{"formula": "In vacancy near the interface of In0.5Ga0.5As strained in-plane to the InP(001) lattice", "case": "In0.5Ga0.5As side of interface 1, depth 5.1 Å, 4 As first neighbours", "xc": "HSE06 hybrid DFT", "remark": "one site in one model; a metastable level; the defect moves or rebonds away from this site; this method missed its lab check", "position of the vertical +3 → +2 level above the top of the valence band of In0.5Ga0.5As [eV]": 0.60, "E_relax after vertical transition (+3 → +2) [eV]": 0.32, "position of the vertical +2 → +3 level above the top of the valence band of In0.5Ga0.5As [eV]": -0.18, "E_relax after vertical transition (+2 → +3) [eV]": 0.46, "mass-weighted atomic displacement on charge capture or emission, ΔQ (+3/+2) [amu^½ Å]": 8.5}
{"formula": "an As vacancy near the interface of pseudomorphic In0.5Al0.5As on In0.5Ga0.5As(001)", "case": "3.7 Å into the In0.5Ga0.5As from interface 1, at a site bonded to 2 Ga + 2 In", "xc": "HSE06 hybrid DFT", "remark": "one site in one model; one charge is only metastable; not converged with the cell's size; this method missed its lab check; includes rebonding", "position of the vertical 0 → -1 level above the top of the valence band of In0.5Ga0.5As [eV]": 1.10, "E_relax after vertical transition (0 → -1) [eV]": 0.40, "position of the vertical -1 → 0 level above the top of the valence band of In0.5Ga0.5As [eV]": 0.40, "E_relax after vertical transition (-1 → 0) [eV]": 0.30, "mass-weighted atomic displacement on charge capture or emission, ΔQ (0/-1) [amu^½ Å]": 8.0}